Calculated properties

Compound  Symmetry  System  Method  Remark  Result
hydroxylated monoclinic HfO2(-111) slab carrying 2.3 bridging and 2.3 terminal OH groups per square nanometer  -  gain peak (mostly the antisymmetric deformation of CH3 bonded to C; the higher in wavenumber of 2 such) in the infrared difference spectrum (after less before, reacting groups only, field normal to the surface, 20 cm-1 line width) of the step O-H* + AlEt3 → O-AlEt2* + C2H6, slab model with a cell area of 1.3 nm²  r2SCAN+rVV10  such values missed their lab check in r2SCAN+rVV10; the product may have lower forms  harmonic frequency ω 1497 cm⁻¹
the reaction CH3CH2OH* → CH2CH2OH* + H* on Ru(0001) precovered with 9.8 O per nm²  -  1.02 nm² cell  RPBE//rev-vdW-DF2  any barrier to entering the layer is left out  energy of the activated complex relative to the reactant in the gas phase 1.09 eV
Ga2O3 in the amorphous state  -  O atom (of those within 4 Å) whose 1s level changes most at an O vacancy (charge +2)  LAK on r2SCAN geometries  such values missed their lab check; a learned potential made the glass; some sites aren't minima in HSE06; some sites include a lasting rearrangement of the glass  mean abs(C_Q) of ¹⁷O over 39 sites 5.28 MHz; min abs(C_Q) of ¹⁷O over 39 sites 3.38 MHz; largest absolute ¹⁷O quadrupole coupling constant C_Q among 39 sites 7.37 MHz; 1σ scatter of absolute ¹⁷O C_Q values over 39 sites 1.03 MHz; mean absolute value of C_Q(O-17) over the 34 sites bonded to 3 Ga 5.43 MHz; mean absolute value of C_Q(O-17) over the 3 sites bonded to 4 Ga 3.74 MHz
α-cristobalite SiO2(101) with 4.9 Q3 silanols (single Si-OH) per nm²  -  reaction O-Sb(OEt)2* + O → O-Sb(OEt)(OCHMe)* + OH (hydrogen abstraction by a radical; following O-H* + Sb(OEt)3 → O-Sb(OEt)2* + EtOH; the grafted Sb is bonded to one O of the surface), 1.63 nm² simulation cell  RPBE//r2SCAN+rVV10  not checked against measurements  ΔE_rxn from the separated reactants to the separated products -0.61 eV
amorphous In-Ga-O with In:Ga = 2:1  -  In atom (neighbours O at 2.03, 2.04, 2.11, 2.16 and 2.19 Å; nearest metal In at 3.13 Å), no defects, quench #4  HSE06 ΔSCF on r2SCAN geometries  not checked against measurements; a learned potential made the glass  In 3d XPS binding energy shift vs. the mean over In atoms in the defect-free film -0.42 eV
an intermediate of the gas-phase ligand exchange HfI4 + BCl3 → HfClI3 + BCl2I  -  singlet, with both the old and the new bonds  ωB97X-D3(BJ)  -  entropy relative to the separated reactants at 298 K and 1 bar -166.5 J/(mol K); additional inter-reactant Hf–Cl bond distance 2.69 angstrom; MBO of the extra Hf–Cl bond between the two reactants 0.42; sum of Hirshfeld charges on the atoms of the first reactant 0.03 e
cluster of 2 Sb atoms on a 4H-SiC(0001) surface whose top-layer Si atoms are each terminated by a single H  -  energetically best mounded or standing shape  r2SCAN+rVV10  -  r_min(Sb-Sb) within the cluster 2.48 angstrom; minimum distance to surface H atoms 3.26 angstrom; overall charge state of the cluster from Bader charge analysis 0.02 e; net spin magnetisation of the cluster by Hirshfeld partitioning 0.0 Bohr magnetons; E_adh (vs. isolated cluster at its as-adsorbed geometry, positive if bound) 0.19 eV
the reaction Rh(acac)(CO)2* + O* → Rh(CO)2* + CH3C(O)2CHC(CH3)O* on Rh(100)  -  acac: acetylacetonate  RPBE//rev-vdW-DF2  only an estimate, as no saddle converged  reaction barrier referenced to the separately adsorbed reactants 2.52 eV
amorphous In2O3  -  In atom (bonded to 6 O; 2.71 Å from the defect) at interstitial H (charge -1; as a hydroxyl; nearest metals In at 2.6 Å, In at 2.7 Å, In at 2.7 Å, In at 2.7 Å and In at 2.9 Å)  HSE06 on r2SCAN geometries  such values missed their lab check, which had only other elements; a learned potential made the glass; it may ionize in a larger cell; metals trap two of the electrons, and in HSE06 such forms are almost never as stable as charge +1  ¹¹⁵In quadrupolar coupling constant C_Q 89 MHz
cubic Al3Sc  Pm-3m  random distribution of Ga on the Al sublattice, Al-site fraction 8%, overall site fraction 5.8/100  r2SCAN on PBEsol geometries  -  approximate Sc share of the projected DOS at the Fermi level 69 %; approximate Al share of the projected DOS at the Fermi level 24 %; approximate Ga share of the projected DOS at the Fermi level 7 %
gas-phase ligand exchange Ti(CH3)2Cp2 + SiH2Cl2 → Ti(CH3)Cp2Cl + SiH2ClCH3  -  -  ωB97X-D3(BJ)  -  ΔS_rxn at 298 K and 1 bar 8.3 J/(mol K); zero-point vibrational energy contribution to the heat of reaction 3.5 kJ mol⁻¹
clean (0001) surface of cobalt  -  C atom (bonded to 2 H, N and C) of intact adsorbed BuNH2, 1.19 nm⁻² coverage  PBEsol ΔSCF on r2SCAN+rVV10 geometries  not checked against measurements; the hole is probably overscreened in this small cell  core-level C 1s binding-energy shift (relative to C bonded to 2 H, N and C in gaseous BuNH2, after adding the adsorbate-free surface's work function) -0.31 eV
wurtzite AlN with Ca on 4.17% of the cation sites and Sn on 4.17% of the cation sites  -  stress-free, one quasi-random Al44Ca2Sn2N48 cell, lowest unconstrained path found for polarization reversal in 48 formula units  LDA  not checked against measurements  polarization switching barrier 86.4 meV per formula unit
zinc-blende InP  F-43m  Tc_In, μ_tot(q = +2) = 2 μB, μ_tot(q = +1) = 1 μB  HISS + one-dimensional multiphonon theory with HSE06 coupling  other routes probably dominate; such values missed their lab check badly, and real capture can be far faster  direct multiphonon hole capture cross-section at room temperature, charge state +1 8.7e-20 cm²
cubic RuSi  Pm-3m  vacancy-assisted silver migration, Ru-substitutional, in a pair with V_Ru, rich limits at Δμi = 0 or zero vacancy formation energy, whichever is reached first, without other compounds  optB86b-vdW on r2SCAN geometries  the same calculation in r2SCAN missed its lab check; may not be converged with the cell's size; an upper bound; diffusion in real samples may be far faster  activation energy of diffusion with equilibrium vacancies, Ru-rich 4.53 eV; activation energy of diffusion with equilibrium vacancies, Si-rich 3.93 eV
periodically repeated stack of (001)-oriented TiO2 and HfO2 layers on a common anatase lattice  -  alternating 5 and 1 cation layers, zero stress, C2221, axes of the ideal anatase cell, a ≤ b  LDA  not checked against measurements  unit cell parameter a 3.776 angstrom; b-axis length 3.776 angstrom; lattice constant c 9.639 angstrom; V per formula unit 34.36 Å^3
shorted Hf0.5Zr0.5O2-based FeCAP (Pca21 phase, (111) orientation) with Rh(111) electrodes  -  6 cation planes thick, ordered alloy, fcc Rh strained to fit the film, abrupt single-domain model, polarization counted from cubic fluorite, with 1/2 O removed for each outermost cation at its top interface, polarized away from the top interface  PBEsol on r2SCAN+rVV10 geometries  not checked against measurements; includes any change in the interface's reconstruction  energy relative to the stoichiometric interface (O2 reference at 0 K, uncorrected) 3.12 eV per O removed
Ga replacing As near the interface between pseudomorphic In0.5Ga0.5As and the InP(001) substrate  -  1.0 angstroms inside the In0.5Ga0.5As from interface 1, at a site with 1 Ga and 3 In bonds  HISS  one site in one model; one charge is only metastable; not converged with the cell's size; the same calculation in HSE06 missed its lab check  trap energy ET − EV for the +2/+1 transition, with respect to the In0.5Ga0.5As valence band -0.29 eV; trap energy ET − EV for the +1/0 transition, with respect to the In0.5Ga0.5As valence band -0.01 eV
hexagonal La2O3(0001) hydroxylated to 10.0 OH groups/nm²  -  surface O atom (bonded to H and 2 La, and to Ti of the adsorbate; level with the adsorbate-free surface's top heavy atom; one of 2 alike) beside the adsorbed product of the step O-H* + TiCl4 → O-TiCl3* + HCl, 0.83 nm⁻² coverage  r2SCAN on r2SCAN+rVV10 geometries  one of several forms of this termination; the surface is metastable, as it has a lower form; the product may have lower forms; a little less sure, as it converged slowly  atoms-in-molecules (AIM) charge on O with the core vacancy present and its charge counted -0.83 e
beta-Si3N4  P63/m  Ag on Si's site, charge +1, spin 2, about Cs symmetry  PBEsol on HSE06 geometries  the ground state is unsure  N↑ − N↓ summed over all Ag atoms 0.66 electrons; N↑ − N↓ summed over all N atoms 3.25 electrons; N↑ − N↓ summed over all Si atoms 0.10 electrons
Ta2N  P-31m  Rh on Ta's site, rich limits set by the pure elements or spontaneous vacancies, ignoring other compounds  r2SCAN  not checked against measurements  solution energy of Rh under Ta-rich conditions, relative to bulk Rh 2.15 eV; solution energy of Rh under N-rich conditions, relative to bulk Rh 0.61 eV
[WO(C4H4O6)(OH)(H2O)] in water  -  distorted square pyramidal, doublet, ligand bound by 1 alcohol O and 1 carboxyl O, protonated at alcohol O and carboxyl O; ligand, in any protonation state: L-tartrate  ωB97M-V/SMD//B3LYP-D4 with no outer waters  -  Wiberg bond index (WBI) of the W–O(alcohol) bond to the ligand 0.76; Wiberg bond index between W and the carboxyl O of the ligand 0.53; W–O(oxo) Wiberg bond order 1.79; W–OH Wiberg bond index 0.79; Wiberg bond index (WBI) of the W–water bond 0.39
amorphous InGaZnO4 generated with a cooling rate of 3 K/ps  -  96 O atoms, no defects, quench #6  r2SCAN  not checked against measurements; a learned potential made the glass  mean O 1s core-level binding-energy shift in the initial-state approximation for the 8 sites coordinated by 2 Ga and 1 Zn, referenced to the mean of all O sites 0.17 eV; mean O 1s core-level binding-energy shift in the initial-state approximation for the 3 sites coordinated by 2 Ga and 2 Zn, referenced to the mean of all O sites 0.28 eV; mean O 1s core-level binding-energy shift in the initial-state approximation for the 8 sites coordinated by 2 In and 1 Ga, referenced to the mean of all O sites -0.18 eV; mean O 1s core-level binding-energy shift in the initial-state approximation for the 4 sites coordinated by 2 In and 2 Ga, referenced to the mean of all O sites 0.44 eV; avg. O 1s ΔBE vs. overall mean (initial state, 9 sites bonded to 2 In + 1 Ga + 1 Zn) -0.04 eV; mean O 1s core-level binding-energy shift in the initial-state approximation for the 4 sites coordinated by 2 In and 1 Zn, referenced to the mean of all O sites -0.35 eV
amorphous oxide with a metal composition of In:Ga:Zn = 2:3:1  -  O atom (bonded to 3 Ga; to 1 In and 3 Ga without the defect; 3.18 Å from the defect) at an O vacancy (charge +2; the missing O was bonded to 1 In and 2 Ga; nearest metals Ga at 2.3 Å, Ga at 2.4 Å, In at 2.6 Å, Zn at 2.8 Å and Ga at 3.1 Å)  LAK on r2SCAN geometries  such values missed their lab check; a learned potential made the glass; includes a lasting rearrangement of the glass  C_Q(¹⁷O) 3.87 MHz